Computed values

MACE-MPA-0 (machine-learned potential) run on FeB in Pnma, +2.4% uniaxial strain parallel to [010] finished: E_strain = 3.554 meV atom⁻¹, uniaxial normal stress (compression negative) = 6.065 GPa
MACE-MPA-0+D3(BJ) (machine-learned potential) run on Se in P3121, +1.5% uniaxial strain parallel to [0001] (remark: doubtful: it relaxed to a cell whose proportions differ from the given one's by over 8%) finished: E_strain = 0.596 meV atom⁻¹, uniaxial normal stress (compression negative) = 0.446 GPa